* monoclinic HfO2 (-111) surface after fluorination (18.3 × 10¹⁴ F atoms/cm²), Ta atom (bonded to 5 N) of intact adsorbed Ta(NMe2)5, θ = 0.76 nm⁻²: r2SCAN+rVV10 (remark: the surface is metastable, as it has a lower form; a bond of the surface opens) distance from Ta to its nearest bonded N neighbour 1.94 angstrom, max. Ta-N bond distance 2.26 angstrom, height h above the top non-H atom of the adsorbate-free slab 3.6 angstrom
* bare cubic TaN(100), distorted, surface Ta atom (bonded to 5 N, and to N of the adsorbate; 0.5 Å below the adsorbate-free surface's top heavy atom; one of 3 alike) beside intact adsorbed Hf(NMe2)4, coverage 0.65 per nm²: r2SCAN+rVV10 (remark: the thin slab distorts; the surface is metastable, as it has a lower form) distance from Ta to its nearest bonded N neighbour 2.21 angstrom, max. Ta-N bond distance 2.29 angstrom, distance from surface Ta to the bonded N atom of the adsorbate 2.30 angstrom
* W(110) (clean surface), Ta atom (in C8H24N4Ta; bonded to 4 N, and to W of the surface) of the adsorbed product of the step Ta(NMe2)5 → Ta(NMe2)4* + NMe2*, θ = 0.88 nm⁻²: r2SCAN+rVV10 (remark: the product may have lower forms) distance from Ta to its nearest bonded N neighbour 2.05 angstrom, max. Ta-N bond distance 2.15 angstrom, Ta(adsorbate)-W(surface) bond distance 2.82 angstrom, height h above the top non-H atom of the adsorbate-free slab 2.6 angstrom